When Al1 Cu6 Mn1 [P6̄m2] is calculated with r²SCAN, the net magnetic moment μ is 0.00 μB per atom. When Ag2 Ni1 O4 Rh1 [P2/m] is calculated with r2SCAN+U, the net magnetic moment μ is 0.12 μB per atom. We ran r²SCAN on Ba1 Ca1 La2 Ni1 [P4/mmm] and found that its net magnetic moment μ is 0.00 μB per atom. When Cr2 O4 Ti1 [I4₁/amd] is calculated with r2SCAN+U, the net magnetic moment μ is 0.00 μB per atom. When TiTaFeIr [F-43m] is calculated with r²SCAN, the net magnetic moment μ is 0.41 μB per atom. We ran r²SCAN on Mn2 Mo1 P4 W1 [P6̄m2] and found that its net magnetic moment μ is 0.00 μB per atom. We ran r²SCAN on Cu1 F8 K1 Pd2 [P1̄] and found that its net magnetic moment μ is 0.00 μB per atom. When Al13 Cr4 Si4 [F4̄3m] is calculated with r²SCAN, the net magnetic moment μ is 0.11 μB per atom. When Al2 Mn1 Zn1 [I4/mmm] is calculated with r²SCAN, the net magnetic moment μ is 0.00 μB per atom. We ran r2SCAN+U on C4 Ca1 Mn3 O12 [R32] and found that its net magnetic moment μ is 0.00 μB per atom. When Ba1 K2 O4 Rh1 [I4̄m2] is calculated with r²SCAN, the net magnetic moment μ is 0.00 μB per atom. Experimentally, MnAu2 (tetragonal, I4/mmm) has a saturation moment per atom of 1.13 μB (in a saturating field, field-induced ferromagnetic state, fields up to 300 kOe, pulsed-field magnetization). We ran r²SCAN on MnAu2 [Pnma] and found that its net magnetic moment μ is 0.00 μB per atom. We ran r²SCAN on In2 Np1 O8 Sb1 [Cmmm] and found that its net magnetic moment μ is 0.00 μB per atom. We ran r²SCAN on Cr1 La4 O1 Se6 [Pmn2₁] and found that its net magnetic moment μ is 0.00 μB per atom. When Ce4O3N [Pm-3m] is calculated with r²SCAN, the net magnetic moment μ is 0.00 μB per atom. When C₈H₈CoN₄O₂S₂ [P2₁/c] is calculated with r2SCAN+rVV10, the net magnetic moment μ is 0.00 μB per atom. When Cr2Rh3Ir3 [P-6m2] is calculated with r²SCAN, the net magnetic moment μ is 0.15 μB per atom. We ran r2SCAN+rVV10 on Am1 Br6 Li3 [C2] and found that its net magnetic moment μ is 0.60 μB per atom. When Cl6 Cs1 Cu1 In1 [C2] is calculated with r2SCAN+U+rVV10, the net magnetic moment μ is 0.11 μB per atom. We ran r2SCAN+rVV10 on Ce1 Na2 Pu1 Te4 [P2/m] and found that its net magnetic moment μ is 0.00 μB per atom. We ran r²SCAN on Ag2 Ca1 F8 Tl1 [P2/m] and found that its net magnetic moment μ is 0.08 μB per atom. When MoCrAs2 [Pmc21] is calculated with r²SCAN, the net magnetic moment μ is 0.51 μB per atom. We ran r²SCAN on Cr4 Cu1 Ga1 Se8 [F4̄3m] and found that its net magnetic moment μ is 0.86 μB per atom. When CaRhF6 [R-3] is calculated with r²SCAN, the net magnetic moment μ is 0.12 μB per atom. When Cu1 Fr1 Pu1 S3 [Cmcm] is calculated with r2SCAN+rVV10, the net magnetic moment μ is 0.67 μB per atom. When Br4 Tc1 [Pbca] is calculated with r2SCAN+rVV10, the net magnetic moment μ is 0.00 μB per atom. We ran r²SCAN on Ni1 Sc2 [C2/m] and found that its net magnetic moment μ is 0.19 μB per atom. We ran r²SCAN on Fe4 Rh1 V1 [Cmmm] and found that its net magnetic moment μ is 1.59 μB per atom. We ran r2SCAN+rVV10 on Sr2NiRh [R3m] and found that its net magnetic moment μ is 0.00 μB per atom. We ran r²SCAN on KEu2MoO6 [C2/m] and found that its net magnetic moment μ is 1.30 μB per atom. We ran r2SCAN+rVV10 on Br8 H2 K1 Tc1 [P1̄] and found that its net magnetic moment μ is 0.00 μB per atom. When Br6 Co1 Mn1 Rb2 [P1̄] is calculated with r2SCAN+U+rVV10, the net magnetic moment μ is 0.20 μB per atom.